r²SCAN gives grain-boundary S in fcc Cu, S11 (332)[1-10] symmetric tilt boundary (areal solute density 1/1.20 nm⁻²) (remark: this method missed its lab check) a segregation energy from a substitutional site in bulk Cu (negative if bound) (most stable site) of -0.68 eV.